* InAl5Sb6 (C222, orthorhombic): r2SCAN volume 30.4 Å³/atom
* MgHfN2 (I4_1/amd, tetragonal): SG4 formation enthalpy -1.53 eV atom⁻¹